compound, space group, method, V/N [A^3/atom]
CoCuGa2, Fm-3m, DFT (PBEsol), 12.2